First-principles data

wurtzite AlN (P63mc), Ca on Al's site, charge 0, spin 1/2, about Cs symmetry, nucleus: Al with 4 N at 1.86 to 1.90 Å, 1.9 Å from the atom with the most spin, mean of 2 alike by DD-PBE0 on HSE06 geometries (remark: the isotropic part lacks core polarization) -> ²⁷Al isotropic hyperfine coupling constant -27.6 MHz, axial part b of the aluminum-27 hyperfine interaction (A∥ = A_iso + 2b) 0.84 MHz
α-Al2O3 (R-3c), Tc on Al's site, charge -1, spin 1/2, about C3 symmetry, nucleus: Al with 6 O at 1.85 to 2.00 Å, 3.54 Å from the atom with the most spin, mean of 3 alike by DFT-HSE06 (remark: the isotropic part lacks core polarization) -> ²⁷Al isotropic hyperfine coupling constant 3.71 MHz, axial part b of the aluminum-27 hyperfine interaction (A∥ = A_iso + 2b) 0.65 MHz
ZrSiO4 (I41/amd), Al on Si's site next to a vacancy of O, charge +2, spin 1/2, about C1 symmetry, nucleus: Al with 4 O at 1.69 to 1.85 Å, part of the defect, 2.83 Å from the atom with the most spin by r2SCAN on HSE06 geometries (remark: the isotropic part lacks core polarization) -> ²⁷Al isotropic hyperfine coupling constant -0.09 MHz, axial part b of the aluminum-27 hyperfine interaction (A∥ = A_iso + 2b) 0.75 MHz
cubic Y2O3, substitutional aluminum on the yttrium site, charge +2, spin 1, on the Y site with 6 O at a mean 2.28 Å, about C2 symmetry, nucleus: Al with 4 O at 1.82 to 1.86 Å, part of the defect, 2.89 Å from the atom with the most spin by DFT-HSE06 (remark: the isotropic part lacks core polarization) -> ²⁷Al isotropic hyperfine coupling constant -4.59 MHz, axial part b of the aluminum-27 hyperfine interaction (A∥ = A_iso + 2b) 0.19 MHz
monoclinic HfO2 (P21/c), Al on Hf's site next to La on Hf's site, charge -1, spin 1/2, about C1 symmetry, nucleus: Al with 6 O at 1.85 to 2.22 Å, part of the defect, 1.87 Å from the atom with the most spin by DFT-HSE06 (remark: this charge is never the stable one; the isotropic part lacks core polarization) -> ²⁷Al isotropic hyperfine coupling constant -12.2 MHz, axial part b of the aluminum-27 hyperfine interaction (A∥ = A_iso + 2b) 0.83 MHz
h-BN (P6_3/mmc), complex formed by substitutional aluminum on the boron site and a nitrogen-on-boron antisite, at the measured lattice, charge -1, spin 1/2, about C1 symmetry, nucleus: Al with 3 N at 1.80 Å, part of the defect, 2.41 Å from the atom with the most spin by DD-PBE0 on HSE06 geometries (remark: this charge is never the stable one; a lower, rearranged state exists; the isotropic part lacks core polarization) -> ²⁷Al isotropic hyperfine coupling constant 407 MHz, axial part b of the aluminum-27 hyperfine interaction (A∥ = A_iso + 2b) 29.3 MHz
bixbyite In2O3 (Ia-3), Al on In's site next to Zn on In's site, charge 0, spin 1/2, on the In site with 6 O at a mean 2.18 Å and the In site with 6 O at a mean 2.19 Å, about C1 symmetry, nucleus: Al with 6 O at 1.91 to 2.02 Å, part of the defect, 1.99 Å from the atom with the most spin by r2SCAN on HSE06 geometries (remark: a lower, rearranged state exists; the isotropic part lacks core polarization) -> ²⁷Al isotropic hyperfine coupling constant -18.8 MHz, axial part b of the aluminum-27 hyperfine interaction (A∥ = A_iso + 2b) 0.67 MHz